- M-phase (P21/c) HfO₂ (-111) film with 6 layers of metal ions and vacuum on both sides, with 2 H2O taken up on each face, doped with 1 La for Hf and 1 interstitial H per 44 Å² cell, dopants in the middle layers: r2SCAN on r2SCAN+rVV10 geometries (remark: not checked against measurements; sensitive to the arrangement of H) magnitude of the doping-induced change in the vacuum-level step 0.67 eV